{"compound": "clean (110) facet of W", "system": "reaction pyrrole → NC4H4* + H* (by N-H scission), 1.13 nm² of surface per supercell", "method": "optB88-vdW//r2SCAN+rVV10", "remark": "not checked against measurements", "reaction energy (from the separated reactants to the adsorbed products) [eV]": -2.33}
{"compound": "heavily germanium-doped SnO2 (P42/mnm) with 2.08% tin-site substitution (5.7×10²⁰ cm⁻³)", "system": "neutral dopants in a periodic supercell, undoped r2SCAN lattice parameters, without SOC", "method": "LAK on r2SCAN geometries", "remark": "not checked against measurements", "calculated band gap of the undoped host [eV]": 2.185, "calculated gap between the doped cell's filled and empty bands (at the sampled k-points) [eV]": 2.112}
{"compound": "uncovered (111) face of copper", "system": "band of the twist of CH2 bonded to C and S (mixed with the rock of CH3 bonded to C; the higher in wavenumber of 2 such; one mode per cell) at the reacting site after the step EtSH → SEt* + H* (EtSH dissociates at a bond to H), computational cell 0.9 nm² in area", "method": "DFT-PBEsol", "remark": "such values missed their lab check in r2SCAN+rVV10; the product may have lower forms", "harmonic wavenumber [cm-1]": 1185}
{"compound": "the reaction SiH4* + F* → SiH3* + HF* on Mo(110) precovered with 10.7 F per nm²", "system": "1.12 nm² cell", "method": "r2SCAN+rVV10//rev-vdW-DF2", "remark": "not checked against measurements; the layer rearranges into a higher form than its reference, and a lower one may exist; an adsorbed state may be short-lived; it may split as it lands; the layer has a lower arrangement that the search missed", "reaction energy (each species adsorbed separately) [eV]": 0.28}
{"compound": "splitting of the silicon model compound SiH2(OH)-SiH3 at the Si-Si bond by the F⁻ anion in water", "system": "3 additional explicit H₂O, etchant at 1 mol L⁻¹, associative reaction path", "method": "DLPNO-CCSD(T)/CBS//B3LYP-D4 plus ωB97M-V/SMD solvation", "remark": "this method missed its lab check", "Gibbs energy barrier at 25 °C (largest rise from the reactants or any minimum reached first) [kJ/mol]": 58.2, "log10 of the Eyring rate per bond in s⁻¹ (25 °C, 1 mol/L of etchant)": 2.6}
{"compound": "gas-phase dissociative ionization e⁻ + SnEtCl2 → SnEtCl + Cl⁺ + 2 e⁻", "method": "ωB97M-V//ωB97X-D3(BJ)", "remark": "not checked against measurements", "thermochemical threshold energy at 0 K [eV]": 15.61}
{"compound": "WOCl4 + SiH4 → WH(SiH3O)Cl4 (addition, gas phase)", "method": "ωB97M-V//ωB97X-D3(BJ)", "remark": "not checked against measurements", "activation enthalpy at 298 K (from separated reactants, singlet path) [kJ/mol]": 102.1}
{"compound": "rhombohedral LaAlO3", "space_group": "R-3c", "system": "vacancy of La, in its lowest form at each charge", "method": "hybrid DFT (HSE06)", "remark": "rough, as the host's stress is far from linear; the supercell may bias an open shell's anisotropy; not checked against measurements", "lowest principal value of the elastic dipole (positive if it expands the crystal) (charge -2, Fermi level at the valence band top) [eV]": -7.3, "middle principal value of the elastic dipole (positive if it expands the crystal) (charge -2, Fermi level at the valence band top) [eV]": 2.5, "highest principal value of the elastic dipole (positive if it expands the crystal) (charge -2, Fermi level at the valence band top) [eV]": 5.1}
{"compound": "bare (10-10) face of AlN", "system": "surface Al atom (bonded to H and 3 N; 0.1 Å above the adsorbate-free surface's top heavy atom) beside reacted SiH4 (split into SiH3 (on N) and H (on Al)), at a coverage of 1.08/nm²", "method": "HSE06 ΔSCF on r2SCAN+rVV10 geometries", "remark": "its lab check passed, but had no case like this; its calibration, in a metal, may not carry over; other products may be lower", "core-level Al 2p3/2 binding energy (from the vacuum level of the adsorbate-free surface, calibrated to one measured line) [eV]": 77.92}
{"compound": "amorphous ZrO2 on amorphous SiO2", "system": "Zr atom (bonded to 7 O at 2.03 to 2.23 Å; 6.2 Å into the amorphous ZrO2 from the interface) in a stack", "method": "PBEsol ΔSCF on HSE06 geometries", "remark": "atoms' shifts narrowly missed their lab check; one small model of the interface", "core-level Zr 3d binding-energy shift (relative to the mean line inside the amorphous ZrO2) [eV]": -0.01, "initial-state part of the Zr 3d shift (relative to the mean line inside the amorphous ZrO2) [eV]": 0.03, "final-state (screening) part of the Zr 3d shift (relative to the mean line inside the amorphous ZrO2) [eV]": -0.04}
{"compound": "InGaZnO4", "space_group": "P2/m", "system": "Pt on Ga's site, with its cations ordered, net spin 0 μB at charge +1 and 1 μB at charge 0", "method": "DFT (r2SCAN)", "remark": "a lower electronic state was found; such barriers missed their lab check, and real ones can be far lower", "classical capture barrier from the configuration-coordinate curves (electron capture at charge +1) [eV]": 0.03, "Marcus capture barrier (electron capture at charge +1) [eV]": 0.04, "classical capture barrier from the configuration-coordinate curves (hole capture at charge 0) [eV]": 0.04, "Marcus capture barrier (hole capture at charge 0) [eV]": 0.04}
{"compound": "pair of neutral Ti and Ga atoms in vacuum", "system": "lowest-energy state found, zero impact parameter, as a function of c.m. collision energy", "method": "scalar-relativistic MP2", "remark": "not checked against measurements", "distance of closest approach (at 1 eV) [Å]": 1.959, "distance of closest approach (at 3 eV) [Å]": 1.730, "distance of closest approach (at 10 eV) [Å]": 1.515, "distance of closest approach (at 30 eV) [Å]": 1.261, "distance of closest approach (at 100 eV) [Å]": 0.989, "distance of closest approach (at 300 eV) [Å]": 0.742}